NiCl3 (space group P312)
functional: r²SCAN+U+rVV10 shifted to the HSE06 gap
refractive index at 589 nm (across c): 3.12
refractive index at 589 nm (along c): 3.19

NaP4N7 (space group C2/c, #15)
functional: r²SCAN shifted to the HSE06 gap
refractive index at 589 nm (at 14° from a): 1.96
refractive index at 589 nm (at 27° from c): 1.99
refractive index at 589 nm (along b): 2.00